First-principles data

At the r2SCAN meta-GGA level, an O atom (bonded to 1 In and 2 Ga; 3.31 Å from the defect) at an O vacancy (charge 0; the missing O was bonded to 2 In and 1 Ga; nearest metals In at 1.5 Å, Ga at 1.9 Å, Zn at 3.0 Å, In at 3.1 Å and Ga at 3.4 Å) in low-density a-InGaZnO<sub>4</sub> (ρ = 4.75 g/cm³) (remark: such values missed their lab check; a learned potential made the glass; includes a lasting rearrangement of the glass) shows a ¹⁷O quadrupole coupling C_Q (eQV_zz/h) of 5.17 MHz and an EFG asymmetry parameter η of 0.52.